Calculated properties

InAl5As3P3 [P3m1], -1% biaxial strain in the (0001) plane by HSE06 hybrid DFT -> lowest optical phonon frequency at Γ (imaginary shown as negative) 40.51 cm⁻¹